DFT results

- rhombohedral LaAlO3 (R-3c), Si on Al's site next to a vacancy of La, in its lowest form at each charge: HSE06 (remark: rough, as the host's stress is far from linear; it may have changed its form; not checked against measurements) strain-induced shift in formation energy under -2% in-plane biaxial strain on (001), q = -2, EF = E_VBM -392 meV